Calculated properties

PET-OMat-S (machine-learned potential) gives a (0 1 0)-oriented surface of MnFe₄Ni in Amm2 (4.2 Å thick) a surface energy per unit area of 2.4 J/m^2.

LC-ωPBE predicts that the Sn_Nb defect in cubic double perovskite Sr₂AlNbO₆ (substitution level 1/4) has a calculated gap between the highest occupied and lowest unoccupied levels of 0.000 eV.

DFT-r2SCAN predicts that the (101) surface of PtAu4Cu5 in P4/mmm (11.0 Å film) has a surface energy per unit area of 1.5 J/m^2.

r2SCAN+SOC predicts that the Sn_Ga defect in Zr₄ZnGa in I422 (substitution level 1/4) has a DOS near EF (about ±0.4 eV) of 1.127 states/eV per atom.

DFT (LDA) gives the Mn_Zr defect in pyrochlore La₂Zr₂O₇ (substitution level 1/8) a cell spin magnetic moment of 3 μ_B and a maximum local spin moment of 2.978 μ_B.

rev-vdW-DF2 predicts that CBiO₃ in R3̄m has a calculated lowest direct band-gap energy E_dir of 1.901 eV.

SCAN gives the Cᵢ⁰ defect in VIrRh₂ in P4/mmm (32-atom cell, μi = μi(pure element)) (remark: doubtful: it includes the strain energy of another functional's geometry) a formation enthalpy of 1.3 eV.

DFT-HSE06 predicts that VGa2O4 in Imma has a DOS near EF (about ±0.4 eV) of 0.066 states/eV per atom and a maximum local spin moment of 2.315 μ_B.

vdW-DF-cx gives a (112̄0)-oriented surface of Lu₂O₂Se in P6₃/mmc (7.4 Å thick) a VBM depth below vacuum of 4.9 eV.

DFT-HSE06 predicts that ErAu4 in I4/m (remark: doubtful: the run may have ended in a false, metastable or unconverged electronic or spin state) has a DOS near EF (about ±0.2 eV) of 1.108 states/eV per atom, a spin polarization near the Fermi level of -76.35 % and a maximum local spin moment of 2.543 μ_B.

DFT-PBEsol gives the (100) surface of AgZn2AlSe4 in I-42m (14.4 Å film) an electron affinity of 4.8 eV.

DFT-r2SCAN gives a (101̄0)-oriented surface of ordered Zr₀.₅Ti₀.₅Mn₂ in P3̄m1 (4.1 Å thick) (remark: doubtful) a calculated VBM–CBM gap of 0.0 eV.

PBEsol+DMFT gives Ta₂NiAl₃ in R3̄m a maximum long-time d-shell magnetic moment in the paramagnetic phase of 0.050 μ_B, a maximum instantaneous local moment of a d shell of 0.991 μ_B and a m*/m_band of 1.071.

DFT-PBEsol predicts that the v_Sc⁰ defect (14-fold site) in Sc₆NiGa₂ in P6̄2m (27-atom supercell) (remark: doubtful) has a cell spin magnetic moment of 0.000 μ_B.

DFT-r2SCAN predicts that the (110) surface of Ag5Ga4 in I4/mmm (21.0 Å film) has an average nearest-neighbour interatomic distance of 2.794 Å, a slab thickness d between the centres of the outermost atoms of 19.29 Å and a minimum interatomic distance of 2.760 Å.

DFT (LDA) gives the Sn_Al defect in LaNiAl in P2₁/c (substitution level 1/8) a DOS near EF (about ±0.4 eV) of 0.624 states/eV per atom.

mBEEF gives a (0 1 0)-oriented surface of AuAsTe in Pnma (9.0 Å thick) a VBM depth below vacuum of 5.1 eV.

DFT-HSE06 gives Hf2ZrCN2 in C2/m a DOS near EF (about ±0.4 eV) of 0.213 states/eV per atom.

DFT-PBEsol predicts that the Mn_Cr defect in HfNbCr₄ in F4̄3m (substitution level 1/16) has a DOS near EF (about ±0.4 eV) of 0.863 states/eV per atom.

MS-B86bl predicts that the Cd_Ge defect in chalcopyrite ZnGeP₂ (substitution level 1/8) (remark: doubtful: it includes the strain energy of another functional's geometry) has a substitutional energy of 1.8 eV.

r2SCAN+rVV10 gives a neutral Co vacancy in Ru2CoNi2Al5 in P4mm (40-atom cell, from the pure elements) a formation enthalpy of 1.3 eV.

MACE-MPA-0 (machine-learned potential) gives LaZn₃Si in I4mm a lowest optical phonon frequency at Γ (imaginary shown as negative) of 72.96 cm^-1.

DFT-PBEsol predicts that the Cd_Ga defect (site 2 of 3) in InGa₅PAs₅ in P2 (substitution level 1/10) (remark: doubtful) has a cell spin magnetic moment of 0.097 μ_B and a maximum local spin moment of 0.012 μ_B.

DFT-HSE06 gives Pb₇S₅Se₂ in P1̄ a calculated VBM–CBM gap of 0.8 eV.